| formula | case | theory | remark | result |
|---|---|---|---|---|
| N substituting for O near the interface of Al2O3 on Al0.25Ga0.75N(0001) | 2.9 Å deep in a-Al2O3 on N-face Al0.25Ga0.75N (000-1), interface 2, 3 Al neighbours | HSE06 hybrid DFT | one site in one model; not converged with the cell's size; its depth differs with its charge; this method missed its lab check | Fermi level position above the Al0.25Ga0.75N VBM where the stable charge state changes between +2 and 0 1.04 eV; E_CBM(Al0.25Ga0.75N) − ε(+2/0) 2.67 eV; Fermi level above the amorphous Al2O3 VBM at which charge states +2 and 0 have equal formation energy 1.84 eV; Ec − E(+2/0), amorphous Al2O3 3.60 eV |
| vacant N site near the interface of Si3N4 on both polar faces of Al0.25Ga0.75N | depth 1.4 Å in Al0.25Ga0.75N from interface 1 between metal-polar (0001) Al0.25Ga0.75N and Si3N4 | TASK | one site in one model; one charge is only metastable; the same calculation in HSE06 missed its lab check | Fermi level position above the Al0.25Ga0.75N VBM where the stable charge state changes between +2 and +1 -0.02 eV |